First-principles data

compound  system  functional  remark  result
In-Ga-O in the amorphous phase (In:Ga at. ratio 1:1)  O atom (bonded to 1 In and 2 Ga; 2.88 Å from the defect) at an O vacancy holding two H (charge +2; as one H on metal and a hydroxyl; the missing O was bonded to 2 In and 1 Ga; nearest metals Ga at 1.8 Å, In at 2.3 Å, In at 2.9 Å, In at 3.7 Å and Ga at 3.7 Å)  LAK on r²SCAN geometries  such values missed their lab check; a learned potential made the glass  ¹⁷O QCC (C_Q) 3.75 MHz
In-Zn-O in the amorphous phase (In:Zn at. ratio 1:5)  O atom (bonded to 1 In and 3 Zn; to 1 In and 4 Zn without the defect; 2.29 Å from the defect) at an O vacancy (charge +2; the missing O was bonded to 4 Zn; nearest metals Zn at 1.9 Å, Zn at 1.9 Å, Zn at 2.1 Å, Zn at 2.3 Å and Zn at 3.4 Å)  HSE06 on r²SCAN geometries  such values missed their lab check; a learned potential made the glass; includes a lasting rearrangement of the glass; the sign means little, as η is near 1  ¹⁷O QCC (C_Q) -2.87 MHz
In-Zn-O in the amorphous phase (In:Zn at. ratio 5:1)  O atom (bonded to 2 In and 1 Zn; 3.98 Å from the defect) at interstitial H (charge -1; as H on metal; nearest metals In at 1.9 Å, In at 2.0 Å, In at 2.9 Å, Zn at 3.1 Å and Zn at 3.4 Å)  r2SCAN meta-GGA  such values missed their lab check; a learned potential made the glass; usually not the lowest form at this charge  ¹⁷O QCC (C_Q) 2.83 MHz; EFG asymmetry parameter η 0.77
Ga-Zn-O in the amorphous phase (Ga:Zn at. ratio 1:5)  O atom (bonded to 4 Zn; 3.09 Å from the defect) at interstitial H (charge -1; as H on metal; nearest metals Zn at 1.6 Å, Zn at 1.6 Å, Zn at 2.8 Å, Zn at 2.9 Å and Zn at 3.2 Å)  LAK on r²SCAN geometries  such values missed their lab check; a learned potential made the glass; usually not the lowest form at this charge; includes a lasting rearrangement of the glass  ¹⁷O QCC (C_Q) -1.70 MHz
amorphous In-Ga-Zn oxide (In:Ga:Zn = 5:1:6)  O atom (bonded to 1 In and 3 Zn; 3.76 Å from the defect) at an O vacancy (charge 0; the missing O was bonded to 2 In and 2 Zn; nearest metals In at 1.7 Å, Zn at 1.7 Å, In at 2.4 Å, Zn at 2.7 Å and Zn at 3.1 Å)  r2SCAN meta-GGA  such values missed their lab check; a learned potential made the glass  ¹⁷O QCC (C_Q) -1.37 MHz; EFG asymmetry parameter η 0.60
amorphous In-Ga-Zn-O (In:Ga:Zn = 1:3:6)  O atom (bonded to 1 In, 1 Ga and 2 Zn; 2.61 Å from the defect) at interstitial H (charge -1; as H on metal; nearest metals Zn at 1.6 Å, Zn at 1.8 Å, Zn at 2.6 Å, Ga at 2.9 Å and Ga at 3.4 Å)  HSE06 on r²SCAN geometries  such values missed their lab check; a learned potential made the glass; usually not the lowest form at this charge; includes a lasting rearrangement of the glass  ¹⁷O QCC (C_Q) 2.58 MHz
amorphous In-Ga-Zn oxide (In:Ga:Zn = 1:1:4)  O atom (bonded to 4 Zn; 3.45 Å from the defect) at an O vacancy (charge 0; the missing O was bonded to 1 Ga and 2 Zn; nearest metals Ga at 1.5 Å, Zn at 1.7 Å, Zn at 2.2 Å, Zn at 3.1 Å and Zn at 3.2 Å)  HSE06 on r²SCAN geometries  such values missed their lab check; a learned potential made the glass; the sign means little, as η is near 1  ¹⁷O QCC (C_Q) -1.32 MHz
amorphous In-Ga-Zn oxide (In:Ga:Zn = 1:4:1)  O atom (bonded to 1 In, 2 Ga and 1 Zn at 1.88 to 2.35 Å), defect-free, quenched sample 6  r2SCAN meta-GGA  such values missed their lab check; a learned potential made the glass  ¹⁷O QCC (C_Q) 2.19 MHz; EFG asymmetry parameter η 0.78
melt-quenched amorphous InGaZnO4 (quench rate 3 K/ps)  O atom (bonded to 1 Ga and 2 Zn; 3.60 Å from the defect) at an O vacancy holding one H (charge -1; as H on metal; the missing O was bonded to 3 Ga; nearest metals Ga at 1.7 Å, Ga at 2.0 Å, Ga at 2.2 Å, Ga at 3.0 Å and Zn at 3.3 Å)  LAK on r²SCAN geometries  such values missed their lab check; a learned potential made the glass; metals trap two of the electrons, and in HSE06 such forms are almost never as stable as charge +1  ¹⁷O QCC (C_Q) 2.38 MHz
amorphous In-Ga oxide (In:Ga = 2:1)  O atom (bonded to 3 In and 1 Ga; 2.27 Å from the defect) at an O vacancy holding one H (charge -1; as H on metal; the missing O was bonded to 4 In; nearest metals In at 2.0 Å, In at 2.2 Å, In at 2.4 Å, In at 2.6 Å and Ga at 3.4 Å)  HSE06 on r²SCAN geometries  such values missed their lab check; a learned potential made the glass; it may ionize in a larger cell; metals trap two of the electrons, and in HSE06 such forms are almost never as stable as charge +1; includes a lasting rearrangement of the glass  ¹⁷O QCC (C_Q) 2.64 MHz
amorphous In-Ga-Zn oxide (In:Ga:Zn = 1:3:2)  O atom (bonded to 1 In, 1 Ga and 1 Zn; 3.68 Å from the defect) at interstitial H (charge +1; as a hydroxyl; nearest metals Ga at 2.4 Å, In at 2.6 Å, Ga at 2.7 Å, Zn at 2.9 Å and Ga at 3.2 Å)  HSE06 on r²SCAN geometries  such values missed their lab check; a learned potential made the glass  ¹⁷O QCC (C_Q) 6.02 MHz
In-Zn-O in the amorphous phase (In:Zn at. ratio 2:1)  O atom (of a hydroxyl; neighbours Zn at 1.98 Å (which has 5 O), Zn at 2.19 Å (5 O), In at 2.28 Å (4 O); H at 0.976 Å; 0.98 Å from the defect) at interstitial H (charge -1; as a hydroxyl; nearest metals Zn at 2.5 Å, Zn at 2.7 Å, In at 2.7 Å, In at 3.0 Å and In at 3.0 Å)  LAK on r²SCAN geometries  such values missed their lab check; a learned potential made the glass; the structure isn't a minimum in HSE06; it may ionize in a larger cell; metals trap two of the electrons, and in HSE06 such forms are almost never as stable as charge +1; includes a lasting rearrangement of the glass  ¹⁷O QCC (C_Q) -5.98 MHz; EFG asymmetry parameter η 0.17